Computed values

## KCuZrS$_3$ [Cmcm, #63]
PBE results
electron band mass: 0.88 mₑ

## ordered InTe$_{0.25}$Se$_{0.75}$ [P3m1, #156]
r2SCAN+rVV10 results
electron band mass: 0.12 mₑ

## K2PtS2 [Immm]
r2SCAN+rVV10 results
electron band mass: 0.70 mₑ

## AgHg2AsBr2 [No. 122]
r2SCAN+rVV10 results
electron band mass: 0.16 mₑ

## Hg$_2$InSe$_3$I [P2$_1$, #4]
r2SCAN+rVV10 results
electron band mass: 0.14 mₑ

## AcCrS$_3$ [R-3c, #167]
r2SCAN+rVV10 results
electron band mass: 0.66 mₑ

## Ba$_3$ZnNb$_2$O$_9$ [P-3m1, #164]
r2SCAN results
electron band mass: 1.20 mₑ

## CsSnCl$_3$ [R-3c, #167]
r2SCAN+rVV10 results
electron band mass: 0.39 mₑ

## NbS$_3$-I [P-1, #2]
r2SCAN+D4 results
electron band mass: 0.62 mₑ

## CaSnS$_2$ [I4$_1$/amd, #141]
r2SCAN results
electron band mass: 0.24 mₑ

## MnCl$_3$ [P3$_1$, #144]
r2SCAN+rVV10 results
electron band mass: 6.07 mₑ

## ZnCN$_2$ [I-42d, #122]
r2SCAN results
electron band mass: 0.79 mₑ

## Th$_2$PON [Amm2, #38]
r2SCAN results
electron band mass: 0.52 mₑ

## In$_5$Cr$_3$O$_{12}$ [I2$_1$3, #199]
r2SCAN+U results
electron band mass: 0.33 mₑ

## CuAlGeSiAs$_4$ [I-4, #82]
r2SCAN results
electron band mass: 0.20 mₑ

## CsMnBr$_3$ [P6$_3$/mmc, #194]
r2SCAN+U+rVV10 results
electron band mass: 3.78 mₑ

## PbHfO3 [P4/mbm]
r2SCAN results
electron band mass: 0.32 mₑ

## MgAl2Te4 [R-3m]
r2SCAN+rVV10, without spin-orbit coupling results
electron band mass: 0.34 mₑ

## KCrSnSe$_4$ [Pm, #6]
r2SCAN+rVV10 results
electron band mass: 0.57 mₑ

## AgHg2SbBr2 [I-42d]
r2SCAN results
electron band mass: 0.14 mₑ

## CsPbBO$_3$ [P2$_1$3, #198]
r2SCAN results
electron band mass: 1.35 mₑ

## LiSrAs [Pnma, #62]
r2SCAN+rVV10 results
electron band mass: 0.49 mₑ

## LiCaFeAs$_2$ [P2$_1$/c, #14]
r2SCAN results
electron band mass: 1.24 mₑ

## HgIn$_2$Se$_4$ [C2/m, #12]
r2SCAN results
electron band mass: 0.10 mₑ